Simulation summary

Task: estimate the r2SCAN meta-GGA result for BaAl4Se7 (Pc).
Answer: bulk modulus B0 32 GPa

Task: estimate the r2SCAN meta-GGA result for Sc₂Pt₅Al (Pbam, #55).
Answer: formation energy from the elements -1.2 eV per atom

Task: estimate the r2SCAN+U result for CaVSiO₅ (P2₁/c, #14).
Answer: formation energy from the elements -3.1 eV per atom

Task: estimate the r2SCAN meta-GGA result for LuCoGa₅ (P4/mmm, #123) (without spin polarization).
Answer: cell volume per atom 16 A^3/atom